First-principles data

ordered LaPd2Sb0.5As1.5 (P-4m2) / DFT-r2SCAN / volume-normalized absorption cross section of a small nanosphere in water (400–700 nm): 18 μm²/μm³ / volume-normalized absorption cross section of a small nanosphere in water (700–1350 nm): 8.5 μm²/μm³
InLa4Ge2 (I-42d) / DFT-r2SCAN / interband imaginary permittivity ε″ at 3 eV: 11 / interband imaginary permittivity ε″ at 5 eV: 8.3
Fr2SnTeSe2 (C2/m) / r2SCAN+rVV10 / avg. Bader vol. (Fr): 45.9 Å3 / avg. Bader vol. (Sn): 23.0 Å3 / avg. Bader vol. (Te): 55.6 Å3 / avg. Bader vol. (Se): 43.5 Å3
ZnPd3Zr8 (P4/mmm) / DFT-r2SCAN / elastic shear modulus: 50.4 GPa / E: 133 GPa / Poisson's ratio (μ): 0.32 / D_calc: 7.68 g/cc / inverse volume compressibility: 121 GPa / universal elastic anisotropy index: 0.76
CuCoP2O8 (P21/m) / r2SCAN+U / V_zz(Cu): -16.7 ×10²¹ V/m² / η_Q(Cu): 0.33 / abs(C_Q) for Cu: 89.0 MHz / maximum copper nuclear quadrupole resonance (NQR) frequency: 45.3 MHz / V_zz(Co): 14.9 ×10²¹ V/m² / η_Q(Co): 0.75
CoZrSi (Pnma) / DFT-r2SCAN / zirconium 4d density of states at the Fermi energy per eV per zirconium atom: 0.58 / cobalt 3d density of states at the Fermi energy per eV per cobalt atom: 0.54 / silicon 3p density of states at the Fermi energy per eV per silicon atom: 0.14
Ac(SeO4)Cl (C2/m) / DFT-HSE06 / calculated E_g^dir: 4.94 eV / calculated band gap with SOC: 4.93 eV / calculated lowest direct bandgap including spin-orbit interaction: 4.93 eV
BaCo2As2O8 (R-3) / r2SCAN+U / conduction-band effective mass: 0.43 mₑ
C8H4F4N2O4 (C2/c) / r2SCAN+rVV10 / NN C–H separation: 1.09 angstrom / NN O–N separation: 1.22 angstrom / NN C–F separation: 1.33 angstrom / closest C–C contact distance: 1.38 angstrom
AsTe (P-1) / r2SCAN+rVV10 / N(E_F) with SOC: 0.012 per eV per atom
BiRhY (Pnma) / DFT-r2SCAN / intraband plasma frequency: 3.56 eV / rms Fermi velocity ⟨v_F²⟩^(1/2): 4.73 ×10⁵ m/s / bulk resistivity × electron mean free path: 19.4 ×10⁻¹⁶ Ω m² / min. plasma freq.: 3.05 eV / maximum plasma energy ħω_p: 4.13 eV / product of resistivity and electron mean free path along the most favourable axis: 14.3 ×10⁻¹⁶ Ω m²
PaPuN2Se (I4mm) / DFT-r2SCAN / NN Pa–N separation: 2.20 angstrom / NN Pu–N separation: 2.34 angstrom / NN Pu–Se separation: 3.33 angstrom
ordered CoTeBr0.5Cl0.5 (Pmm2) / r2SCAN+rVV10 / avg. Bader vol. (Co): 11.4 Å3 / avg. Bader vol. (Te): 26.8 Å3 / avg. Bader vol. (Br): 30.6 Å3 / avg. Bader vol. (Cl): 26.6 Å3
ScKGeSe3 (P21/m) / r2SCAN+rVV10 / number of electrons in occupied 3p states per K atom: 6.0 / DOS-weighted average of E − E_VBM over occupied K 3p states: -14.24 eV / number of electrons in occupied 3d states per Sc atom: 1.6 / number of electrons in occupied 4s states per Ge atom: 1.6 / DOS-weighted average of E − E_VBM over occupied Ge 4s states: -7.58 eV / number of electrons in occupied 4p states per Ge atom: 2.2
BeK3H5 (I4/mcm) / DFT-r2SCAN / conduction-band effective mass: 0.97 mₑ
Tl3V2Cl7 (Cmmm) / DFT-HSE06 / size of the largest magnetic moment inside any vanadium atomic sphere: 2.46 μB